{"formula": "CaCuN", "sg": "P4/nmm", "case": "no spin", "xc": "r2SCANh", "calculated minimum vertical gap between the valence and conduction bands [eV]": 0.62, "D_calc [g/cc]": 5.09}